DFT results

formula  space group  system  functional  remark  result  experiment
α-cristobalite SiO2(101) with a single-silanol density of 4.9 nm⁻²  -  band of the C-H stretch of CH bonded to two C and Ru (mixed with the antisymmetric C-H stretch of CH3 bonded to C; one mode per cell) at the reacting site after the step O-H* + Ru(EtCp)(dmpd) → O-Ru(dmpd)* + EtCpH (dmpd = 2,4-dimethylpentadienyl), in-plane cell area of 1.6 nm²  r2SCAN+rVV10  the product may have lower forms  mean length of the stretching bonds 1.089 Å; Cartesian force constant between the bond's two atoms (along the bond) 31.0 eV/Å²; share of the named motion in the band 56 %  -
GaN  -  Re incorporated on the Ga sublattice (Re_Ga), charge +1, spin 1/2, about Cs symmetry, nucleus: Ga with 4 N at 1.93 to 1.97 Å, 3.15 Å from the atom with the most spin  r2SCAN on HSE06 geometries  -  net spin on the atom (in its Voronoi cell) 0.000 electrons  -
diffusion of the Al self-interstitial along the coincidence interface of IrAl(110) with O-terminated α-quartz SiO2(0001)  -  matched at 10:6 surface cells, rotated by 0°, SiO2 strained by 1.4% and -0.6%  r²SCAN  this method missed its lab check; an idealized interface  migration barrier (along [001]) 2.45 eV; migration barrier (along [1-10]) 2.06 eV; migration barrier in the easiest direction minus the bulk's 1.48 eV; migration barrier in the easiest direction minus the bulk's, plus the segregation energy -9.06 eV  -
W(433)  Im-3m  off-cut from (211), not reconstructed  r2SCAN+rVV10 on rescaled PBEsol geometries  not checked against measurements  surface energy 4.2 J/m2  W (Im-3m): mean surface energy 2.9 J/m² (crystal-vapor)